Crystal, Space group, System, Method, Remark, "κ_L (300 K, boundary MFP 20 nm) [W/m·K]", "κ_L (300 K, boundary MFP 100 nm) [W/m·K]", "κ_L (300 K, boundary MFP 1000 nm) [W/m·K]"
cubic BN, No. 216, "Ni_{i} center, neutral, 1e20 defects/cm³", PBEsol (partly with r²SCAN force constants) + T-matrix and Boltzmann transport, "the same calculation in r2SCAN missed its lab check; rough, as a distortion around the defect is nearly unstable", 50.7, 105, 150